DFT results

TaHf2C3 in P-3m1 / DFT (PBEsol) / bulk elastic modulus 285 GPa
HfTa2Nb2C5 in Imm2, +3% biaxial strain in the (001) plane / PET-OMAD-S (machine-learned potential) / ΔE vs. the undeformed cell 31.16 meV per atom / mean in-plane normal stress in the tension-positive convention 14.66 GPa
AuCuAl4 in Cccm, +2.4% uniaxial strain along [100] / EAM (force field) / V/N 17.3 Å³ per atom
YbGeP2 in P3m1 / DFT (PBEsol) / unit cell dimension a 4.401 Å / lattice parameter c 5.646 Å / crystal density 5.393 g cm⁻³ / nearest-neighbor distance averaged over all atoms 2.486 Å / min. P–1NN distance 2.315 Å / distance from P to its farthest first-shell neighbor 2.878 Å
SrWO4 (strontium tungstate) in I4_1/a, at 6 GPa / HSE06@PBE / computed Eg (direct) 6.354 eV
NbSe2 (niobium diselenide), freestanding sheet, on the lattice of NbS2 / DFT (PBE) / work function 5.39 eV
HgZnSeTe in P3m1, +1.5% biaxial strain in the (11-20) plane / PET-OMat-S (machine-learned potential) / frequency of the lowest Γ-point optical mode (negative values denote imaginary frequencies) 29.13 cm⁻¹
In2GaSb3 in Cc, +1% biaxial strain in the (010) plane, other dimensions held / PET-OMat-S+D3(BJ) (machine-learned potential) / ΔE vs. the undeformed cell 2.017 meV per atom / mean in-plane normal stress in the tension-positive convention 0.967 GPa
SnWO5 in I4mm, at 3 GPa / HSE06@PBE / computed Eg (direct) 4.239 eV
TaVSe5 in I4mm, at 6 GPa / DFT (PBEsol) / crystal density 6.628 g cm⁻³ / nearest-neighbor distance averaged over all atoms 2.347 Å / min. Ta–1NN distance 2.436 Å / distance from Ta to its farthest first-shell neighbor 2.548 Å / volume strain εV -37.88 %
zincblende zinc sulfide, +2% biaxial strain in the (001) plane, other dimensions held / DFT (LDA) / nearest-neighbor distance averaged over all atoms 2.328 Å / min. S–1NN distance 2.328 Å / distance from S to its farthest first-shell neighbor 2.328 Å
ordered NaTa0.5Nb0.5O3 in Pmm2, at 9 GPa / DFT (r2SCAN) / distance from O to its farthest first-shell neighbor 2.035 Å / volume strain εV -4.434 %
ordered Hf0.5Ti0.5O2 in I4_1/a / AM05 / computed band-gap energy 3.22 eV; vs observed: Hf0.5Ti0.5O2 (orthorhombic, Pbcn): optical gap 3.42 eV (nanostructure, nanocrystalline sputtered film, allowed indirect transition, optical transmission)
Pb2TiSnO6 in Amm2, +3.6% shear strain between [010] and [001] / DFT (PBE) (remark: doubtful: the cells may differ in a second way, such as a distortion that only some of them made, so their differences needn't come from the stated change) / mh* (harmonic average over directions) 0.808 m0
NbHf3O8 in C222, +1.6% uniaxial strain along [100] / PET-MAD-S 1.6 (machine-learned potential) / V/N 13.9 Å³ per atom
GeSi2O6 in C2, +1.6% biaxial strain in the (001) plane / DFT (PBE) (remark: doubtful) / mh* (harmonic average over directions) 3.594 m0